Calculated properties

Compound	Symmetry	Case	measured	Method	Remark	Surface energy per unit area [J/m2]
hexagonal ordered Sn0.5Ge0.5	P6_3/mmc, No. 194	(11-20) surface plane, 8.2 Å thick film	-	PBE	-	0.47
rhombohedral ordered CdS0.5Te0.5	R3m, No. 160	(11-20) surface plane, 8.9 Å thick film	-	Stillinger-Weber (force field)	-	0.66
wurtzite ZnO	P63mc	(10-10) surface, 5.6 Å film	-	Tersoff (force field)	-	0.59
tetragonal RhCuAl4	I422, No. 97	(100) surface plane, 6.0 Å thick film	-	PET-OMAD-S (machine-learned potential)	-	1.69
trigonal Sn2PbSeTe2	P3m1, No. 156	(11-20) surface plane, 8.8 Å thick film	-	PBEsol	-	0.33
MnP-type CrP	Pnma, No. 62	(001) surface plane, 8.9 Å thick film	-	PBE	doubtful	2.04
cubic InAs	Pa-3, No. 205	(001) surface plane, 7.5 Å thick film	InAs (F-43m): surface energy 0.43 J/m² (single crystal, (110) face, indentation)	r2SCAN	doubtful: the cells may differ in a second way, such as a distortion that only some of them made, so their differences needn't come from the stated change	0.29
umangite (Cu3Se2)	-	(100) surface plane, 6.2 Å thick film	-	vdW-DF2	doubtful: it includes the strain energy of another functional's geometry	0.79
Ga2Te5	I4/m	(100) surface, 7.9 Å film	-	PBEsol	-	0.25
trigonal GaAlNP	P3m1, No. 156	(11-20) surface plane, 5.2 Å thick film	-	PET-OMat-S (machine-learned potential)	-	0.61
orthorhombic BaCeO3	Pnma, No. 62	(001) surface plane, 12.4 Å thick film	-	r2SCAN+D4	doubtful: it includes the strain energy of another functional's geometry	1.03
C16 Zr2Fe	-	(101) surface plane, 8.3 Å thick film	-	PET-OMat-S (machine-learned potential)	-	1.61